DFT results

Task: estimate the GGA-PBEsol result for rutile TiO2 with 2 Al_Ti and 1 V_O per 8-f.u. cell (lowest-energy configuration found, zero stress) (remark: not checked against measurements; a lower form of the rutile cell exists).
Answer: energy relative to 0.75 rutile TiO2 + 0.125 corundum Al2O3 207.7 meV per formula unit